DFT results

compound	symmetry	case	theory	remark	E_surf [J m⁻²]
LiYCu2P2	P-3m1	(10-10) surface, 10.2 Å film	r²SCAN	-	1.59
MnCa2N3	P-1, #2	(0 0 1) surface plane, 5.8-Å-thick slab	GGA-PBEsol	-	1.06
Sc6Ga2N	Fm-3m	(111) surface, 5.0 Å film	r2SCAN+rVV10	-	1.53
AuPd2Ca3	Cmmm, #65	(0 1 0) surface plane, 7.4-Å-thick slab	r2SCAN+SOC	-	0.82
GeSiO4	Cmmm, #65	(0 1 0) surface plane, 6.1-Å-thick slab	DFT-LDA	-	1.15
Zn2AgLa	Fm-3m, #225	(1 1 0) surface plane, 7.2-Å-thick slab	HISS	doubtful: it includes the strain energy of another functional's geometry	0.89
Ti5Mg	P-6m2, #187	(11-20) surface plane, 4.4-Å-thick slab	r²SCAN	-	1.77
IrBa	P6_3/mmc, #194	(11-20) surface plane, 7.9-Å-thick slab	WC	doubtful: it includes the strain energy of another functional's geometry	1.03